Calculated properties

BaRh2B2 (Fddd); r2SCAN meta-GGA; ⟨V_Bader⟩(Ba) 22.7 Å^3; ⟨V_Bader⟩(Rh) 18.1 Å^3; ⟨V_Bader⟩(B) 10.5 Å^3
TiV5C6 (C2/m); r2SCAN meta-GGA; ⟨V_Bader⟩(Ti) 7.4 Å^3; ⟨V_Bader⟩(V) 7.5 Å^3; ⟨V_Bader⟩(C) 10.7 Å^3
CrTi3V2(PO4)6 (R3); r2SCAN+U; ⟨V_Bader⟩(Cr) 7.6 Å^3; ⟨V_Bader⟩(Ti) 7.2 Å^3; ⟨V_Bader⟩(V) 11.9 Å^3; ⟨V_Bader⟩(P) 2.8 Å^3; ⟨V_Bader⟩(O) 15.2 Å^3
La2RhIrB2N2 (P-4m2); r2SCAN meta-GGA; ⟨V_Bader⟩(La) 19.1 Å^3; ⟨V_Bader⟩(Rh) 15.7 Å^3; ⟨V_Bader⟩(Ir) 18.1 Å^3; ⟨V_Bader⟩(B) 5.2 Å^3; ⟨V_Bader⟩(N) 15.3 Å^3
cadmium indium selenide (I-42m); r2SCAN+rVV10; ⟨V_Bader⟩(Cd) 21.9 Å^3; ⟨V_Bader⟩(In) 21.0 Å^3; ⟨V_Bader⟩(Se) 33.9 Å^3
SrLa3Pd8 (P3m1); r2SCAN meta-GGA; ⟨V_Bader⟩(Sr) 17.2 Å^3; ⟨V_Bader⟩(La) 21.3 Å^3; ⟨V_Bader⟩(Pd) 20.1 Å^3
CaFe3Si4O12 (C2); r2SCAN+U; ⟨V_Bader⟩(Ca) 11.3 Å^3; ⟨V_Bader⟩(Fe) 10.0 Å^3; ⟨V_Bader⟩(Si) 2.8 Å^3; ⟨V_Bader⟩(O) 14.3 Å^3
CaBe2P2 (P-3m1); r2SCAN meta-GGA; ⟨V_Bader⟩(Ca) 12.9 Å^3; ⟨V_Bader⟩(Be) 2.4 Å^3; ⟨V_Bader⟩(P) 31.2 Å^3
YCoIrSi2 (I-4m2); r2SCAN meta-GGA; ⟨V_Bader⟩(Y) 14.2 Å^3; ⟨V_Bader⟩(Co) 13.2 Å^3; ⟨V_Bader⟩(Ir) 23.2 Å^3; ⟨V_Bader⟩(Si) 13.4 Å^3
NbPt6Sn (P4/mmm); r2SCAN meta-GGA; ⟨V_Bader⟩(Nb) 11.5 Å^3; ⟨V_Bader⟩(Pt) 17.1 Å^3; ⟨V_Bader⟩(Sn) 14.3 Å^3
SrMg4Ag (Pmma); r2SCAN meta-GGA; ⟨V_Bader⟩(Sr) 23.5 Å^3; ⟨V_Bader⟩(Mg) 19.2 Å^3; ⟨V_Bader⟩(Ag) 56.1 Å^3
RhZrTe2 (P21/c); r2SCAN+rVV10; ⟨V_Bader⟩(Rh) 19.1 Å^3; ⟨V_Bader⟩(Zr) 14.3 Å^3; ⟨V_Bader⟩(Te) 34.2 Å^3
ScZr14Nb (Amm2); r2SCAN meta-GGA; ⟨V_Bader⟩(Sc) 13.5 Å^3; ⟨V_Bader⟩(Zr) 23.2 Å^3; ⟨V_Bader⟩(Nb) 31.0 Å^3
Rb6AuI5 (C2/m); r2SCAN+rVV10; ⟨V_Bader⟩(Rb) 30.6 Å^3; ⟨V_Bader⟩(Au) 56.3 Å^3; ⟨V_Bader⟩(I) 63.9 Å^3
Y3Zn9Sn2 (Immm); r2SCAN meta-GGA; ⟨V_Bader⟩(Y) 16.5 Å^3; ⟨V_Bader⟩(Zn) 18.2 Å^3; ⟨V_Bader⟩(Sn) 25.8 Å^3
Ba7Fe5Ge2O20 (R-3m); r2SCAN+U; ⟨V_Bader⟩(Ba) 22.1 Å^3; ⟨V_Bader⟩(Fe) 7.2 Å^3; ⟨V_Bader⟩(Ge) 7.8 Å^3; ⟨V_Bader⟩(O) 13.4 Å^3